{"formula": "FeB-type HfB", "xc": "r2SCAN", "formation energy from the elements [eV per atom]": -0.8, "experiment": "HfB (phase not stated): formation enthalpy = -47 kcal/mol (298 K)"}